{"formula": "S⁻ + Ni channel in DEA to gaseous NiS", "xc": "ωB97M-V//ωB97X-D3(BJ)", "remark": "not checked against measurements", "thermochemical threshold energy at 0 K [eV]": 1.20}
{"formula": "gas-phase dissociative ionization e⁻ + Ti(MeCp)F3 → TiF3⁺ + MeCp + 2 e⁻", "xc": "B2GP-PLYP-D3(BJ)//ωB97X-D3(BJ)", "remark": "not checked against measurements", "thermochemical threshold energy at 0 K [eV]": 12.66}
{"formula": "gas-phase dissociative ionization e⁻ + SnH2(OMe)2 → SnH(OMe)2⁺ + H + 2 e⁻", "xc": "CCSD(T)//ωB97X-D3(BJ)", "remark": "not checked against measurements", "thermochemical threshold energy at 0 K [eV]": 10.42}
{"formula": "electron-induced heterolytic cleavage AlFBr → AlBr⁺ + F⁻ in the gas phase", "xc": "r2SCAN-D4//ωB97X-D3(BJ)", "remark": "not checked against measurements", "thermochemical threshold energy at 0 K [eV]": 10.44}
{"formula": "dissociative electron attachment to gas-phase TaCl3 yielding Cl⁻ and TaCl2", "xc": "PBE0-D3(BJ)//ωB97X-D3(BJ)", "remark": "not checked against measurements; a ground state's spin is unsure", "thermochemical threshold energy at 0 K [eV]": 1.23}
{"formula": "the gas-phase dissociative ionization e⁻ + GeF2Br → GeFBr⁺ + F + 2 e⁻", "xc": "r2SCAN-D4//ωB97X-D3(BJ)", "remark": "not checked against measurements", "thermochemical threshold energy at 0 K [eV]": 13.54}
{"formula": "the gas-phase dissociative ionization e⁻ + SiClBr2I → SiClBr2 + I⁺ + 2 e⁻", "xc": "PBE0-D3(BJ)//ωB97X-D3(BJ)", "remark": "not checked against measurements", "thermochemical threshold energy at 0 K [eV]": 13.33}
{"formula": "gas-phase dissociative electron attachment e⁻ + Hacac → CH3C(O)CHC(CH2)OH⁻ + H", "case": "parent molecule: acetylacetone (enol)", "xc": "r2SCAN-D4//ωB97X-D3(BJ)", "remark": "not checked against measurements", "thermochemical threshold energy at 0 K [eV]": 1.75}
{"formula": "gas-phase electron-impact dissociative ionization e + InCl(OH)2 → InCl(OH)⁺ + OH + 2e", "xc": "ωB97M-V//ωB97X-D3(BJ)", "remark": "not checked against measurements", "thermochemical threshold energy at 0 K [eV]": 11.41}
{"formula": "dissociative electron attachment to gas-phase InF3(CO) yielding F⁻ and InF2(CO)", "xc": "ωB97M-V//ωB97X-D3(BJ)", "remark": "not checked against measurements", "thermochemical threshold energy at 0 K [eV]": 1.26}
{"formula": "the gas-phase dissociative ionization e⁻ + SiCl2(OEt) → SiCl2⁺ + OEt + 2 e⁻", "xc": "r2SCAN-D4//ωB97X-D3(BJ)", "remark": "not checked against measurements; a structure keeps a stray imaginary mode", "thermochemical threshold energy at 0 K [eV]": 12.43}
{"formula": "gas-phase dipolar dissociation e⁻ + Ni(PH3) → PH3⁺ + Ni⁻ + e⁻", "xc": "CCSD(T)//ωB97X-D3(BJ)", "remark": "not checked against measurements; some of this molecule's thresholds have a large triples correction", "thermochemical threshold energy at 0 K [eV]": 9.94}
{"formula": "gas-phase dissociative ionization e⁻ + Zn(OtBu)2 → Zn(OtBu) + OtBu⁺ (rearranged) + 2 e⁻", "xc": "B2GP-PLYP-D3(BJ)//ωB97X-D3(BJ)", "remark": "not checked against measurements", "thermochemical threshold energy at 0 K [eV]": 9.58}
{"formula": "gas-phase dissociative ionization e⁻ + MoO2MeCl → MoO2Me + Cl⁺ + 2 e⁻", "xc": "PBE0-D3(BJ)//ωB97X-D3(BJ)", "remark": "not checked against measurements", "thermochemical threshold energy at 0 K [eV]": 17.48}
{"formula": "the gas-phase dissociative electron attachment e⁻ + InCl(OH) → In(OH) + Cl⁻", "xc": "r2SCAN-D4//ωB97X-D3(BJ)", "remark": "not checked against measurements", "thermochemical threshold energy at 0 K [eV]": -1.36}
{"formula": "SiH3⁻ formation from gaseous Mg(SiH3)Cl by electron-induced ion-pair dissociation, leaving MgCl⁺", "xc": "ωB97M-V//ωB97X-D3(BJ)", "remark": "not checked against measurements", "thermochemical threshold energy at 0 K [eV]": 8.80}
{"formula": "dissociative electron attachment to gas-phase GeCl2(NH3) yielding Cl⁻ and GeCl(NH3)", "xc": "r2SCAN-D4//ωB97X-D3(BJ)", "remark": "not checked against measurements", "thermochemical threshold energy at 0 K [eV]": 0.60}
{"formula": "the gas-phase ion-pair formation e⁻ + InH3(CO) → InH2(CO)⁺ + H⁻ + e⁻", "xc": "PBE0-D3(BJ)//ωB97X-D3(BJ)", "remark": "not checked against measurements", "thermochemical threshold energy at 0 K [eV]": 8.71}
{"formula": "the gas-phase ion-pair formation e⁻ + SiMe2(nBu) → SiMe(nBu)⁺ + CH3⁻ + e⁻", "xc": "CCSD(T)//ωB97X-D3(BJ)", "remark": "not checked against measurements", "thermochemical threshold energy at 0 K [eV]": 9.86}
{"formula": "I⁺ fragment ion production via e⁻ + RuI2 → RuI + I⁺ + 2e⁻ in the gas phase", "xc": "r2SCAN-D4//ωB97X-D3(BJ)", "remark": "not checked against measurements; includes a large, rough spin-orbit shift", "thermochemical threshold energy at 0 K [eV]": 13.37}
{"formula": "RuCl3⁺ + Cl + 2e⁻ channel in electron ionization of gaseous RuCl4", "xc": "CCSD(T)//ωB97X-D3(BJ)", "remark": "not checked against measurements; a ground state's spin is unsure", "thermochemical threshold energy at 0 K [eV]": 11.91}
{"formula": "gas-phase ion-pair formation e⁻ + AlMe3(SMe2) → AlMe3⁻ + Me2S⁺ + e⁻", "xc": "CCSD(T)//ωB97X-D3(BJ)", "remark": "not checked against measurements", "thermochemical threshold energy at 0 K [eV]": 9.41}
{"formula": "gas-phase ion-pair formation e⁻ + IrCp(CO)(CNMe) → IrCp(CNMe)⁻ + CO⁺ + e⁻", "case": "CNMe: methyl isocyanide", "xc": "B2GP-PLYP-D3(BJ)//ωB97X-D3(BJ)", "remark": "not checked against measurements", "thermochemical threshold energy at 0 K [eV]": 15.73}
{"formula": "dissociative electron attachment to gas-phase ReBr5 yielding Br⁻ and ReBr4", "xc": "ωB97M-V//ωB97X-D3(BJ)", "remark": "not checked against measurements", "thermochemical threshold energy at 0 K [eV]": -1.41}